Simulation summary

Task: estimate the hybrid DFT (HSE06) result for BaGa2Se4 [Cccm, #66].
Answer: electronic contribution to the dielectric constant 5.36, refractive index (RI) 2.31, birefringence 0.244, electronic zero-frequency reflectivity R(0) 0.157 and electronic part of the polarisability (αel) 28.3 Å³ per formula unit